DFT results

Ba2Fe2OS2F2 (space group I4/mmm), at 300 K
functional: DFT-r2SCAN
lattice thermal conductivity: 3.2 W/(m K)
isotopically pure lattice thermal conductivity: 3.2 W/(m K)
lattice thermal conductivity in 100 nm grains: 2.3 W/(m K)
lattice thermal diffusivity: 1.5 mm²/s
isochoric heat capacity: 2.11 MJ/(m³ K)
heat capacity weighted anharmonic linewidth percent of frequency: 3.6

Ru2SbAs3 (space group Pm), at 300 K
functional: DFT-r2SCAN
lattice thermal conductivity: 22 W/(m K)
isotopically pure lattice thermal conductivity: 23 W/(m K)
lattice thermal conductivity in 100 nm grains: 13 W/(m K)
lattice thermal diffusivity: 10 mm²/s
isochoric heat capacity: 2.13 MJ/(m³ K)
heat capacity weighted anharmonic linewidth percent of frequency: 0.31

GeAsS (space group Pnna), at 300 K
functional: r2SCAN+rVV10
lattice thermal conductivity: 5.5 W/(m K)
isotopically pure lattice thermal conductivity: 5.6 W/(m K)
lattice thermal conductivity in 100 nm grains: 2.9 W/(m K)
lattice thermal diffusivity: 3.5 mm²/s
isochoric heat capacity: 1.56 MJ/(m³ K)
heat capacity weighted anharmonic linewidth percent of frequency: 0.78

kermesite (antimony oxysulfide), at 300 K
functional: r2SCAN+rVV10
lattice thermal conductivity (a): 1.4 W/(m K)
lattice thermal conductivity (b): 4.3 W/(m K)
lattice thermal conductivity (c): 1.1 W/(m K)